1. clean NiAl(110), surface Ni atom (bonded to 6 Al and 4 Ni, and to C of the adsorbate; level with the adsorbate-free surface's top heavy atom; Ni-Al 2.50 to 2.55 Å, Ni-Ni 2.81 to 2.91 Å, Ni-adsorbate C 1.75 Å) beside reacted W(CO)6 (split into C5O5W (on Al and Ni) and CO (on Ni)), coverage 1.08 × 10¹⁴ cm⁻²: PBEsol ΔSCF on r2SCAN+rVV10 geometries (remark: its lab check passed, but had no case like this; other products may be lower) Ni 2p3/2 core-electron binding energy (CEBE) from E$_{F}$ on a scale anchored to one measured line 853.65 eV, Ni 2p3/2 chemical shift referenced to the substrate's own Ni 2p3/2 line 0.78 eV
2. clean (010) face of orthorhombic NiSi (Pnma, shortest axis b), surface Ni atom (bonded to H and 4 Si, and to Si of the adsorbate; 0.1 Å above the adsorbate-free surface's top heavy atom) beside reacted SiH2 (split into SiH (on Ni and Si) and H (on Ni)), coverage 0.89 × 10¹⁴ cm⁻²: r2SCAN ΔSCF on r2SCAN+rVV10 geometries (remark: its lab check passed, but had no case like this; the thin slab distorts; the surface is metastable, as it has a lower form; its calibration, in a metal, may not carry over; other products may be lower) Ni 2p3/2 core-electron binding energy (CEBE) from E$_{F}$ on a scale anchored to one measured line 853.51 eV